First-principles data

crystal & symmetry & case & theory & result \\
\hline
tetragonal F6 Ni1 Pd1 Rb2 & P4/mmm & - & r²SCAN linear response & magnon bandwidth by linear response 335 meV; Curie-Weiss temperature by linear response -626 K; magnon speed by linear response 68.8 km/s; mean-field Néel temperature by linear response 856 K \\
tetragonal Ca1 H1 O2 V1 & I4/mcm & - & r²SCAN linear response & magnon bandwidth by linear response 223 meV; Curie-Weiss temperature by linear response -698 K; magnon speed by linear response 87.0 km/s \\
tetragonal F1 Fe1 O3 Sr2 & P4/mmm & - & r²SCAN linear response & magnon bandwidth by linear response 144 meV; Curie-Weiss temperature by linear response -1262 K; magnon speed by linear response 52.7 km/s \\
NaV2F6 & P42/mnm & transition: Curie & r²SCAN linear response & magnon bandwidth by linear response 91 meV; spin-wave stiffness by linear response 92 meV Å² \\
TiVO3 & R-3 & - & r²SCAN linear response & magnon bandwidth by linear response 200 meV; Curie-Weiss temperature by linear response -933 K; magnon speed by linear response 64.6 km/s; mean-field Néel temperature by linear response 926 K \\
O3-NaTiO2 & - & - & r²SCAN linear response & magnon bandwidth by linear response 709 meV; Curie-Weiss temperature by linear response 609 K; mean-field Néel temperature by linear response 623 K \\
tetragonal Ba1 Co1 S2 & I-42d & - & r²SCAN linear response & magnon bandwidth by linear response 72 meV; Curie-Weiss temperature by linear response -236 K; magnon speed by linear response 24.2 km/s; mean-field Néel temperature by linear response 338 K \\
cubic perovskite MgCoH3 & - & - & r²SCAN linear response & magnon bandwidth by linear response 600 meV; Curie-Weiss temperature by linear response -1400 K; magnon speed by linear response 170.4 km/s \\
CaFe2S4 & P4/nbm & - & r²SCAN linear response & magnon bandwidth by linear response 219 meV; Curie-Weiss temperature by linear response -1988 K; magnon speed by linear response 103.5 km/s \\
LiCuFe2Te4 & I-42m & - & r²SCAN linear response & magnon bandwidth by linear response 128 meV; Curie-Weiss temperature by linear response -922 K; magnon speed by linear response 61.5 km/s \\
tetragonal F6 Re1 V1 & P4/mmm & - & r²SCAN linear response & magnon bandwidth by linear response 138 meV; Curie-Weiss temperature by linear response -422 K; magnon speed by linear response 46.4 km/s \\
Ca3Fe2O5Br2 & I4/mmm & - & r²SCAN linear response & magnon bandwidth by linear response 143 meV; Curie-Weiss temperature by linear response -1273 K; magnon speed by linear response 51.7 km/s \\